Calculated properties

According to PBE+D3(BJ), ordered Hf0.75Zr0.25S1.25Se0.75 [Pm] (uniaxially strained by +4.5% along [100]) has a longest distance from Zr to its first shell of neighbours of 2.737 Å and a mean transverse strain of -0.781 %.
At the DFT-r2SCAN level, Ba3ZrTi2O9 [Pmm2] (+2.4% biaxial strain in the (001) plane) shows a longest distance from Zr to its first shell of neighbours of 2.195 Å and a strain normal to the (001) plane of -1.904 %.
According to DFT-PBE, ordered SrHf0.5Zr0.5O3 [Amm2] (under 8 GPa) has a longest distance from Zr to its first shell of neighbours of 2.067 Å and a change in volume of -4.698 %.
According to DFT-PBE, HfZrNb2N4 [Pmmm] (+2.25% biaxial strain in the (100) plane) has a longest distance from Zr to its first shell of neighbours of 2.298 Å and a strain normal to the (100) plane of -1.890 %.